{"formula": "In2AlBP4", "sg": "Amm2", "xc": "DFT (PBEsol)", "volume [Å³ per atom]": 20.2}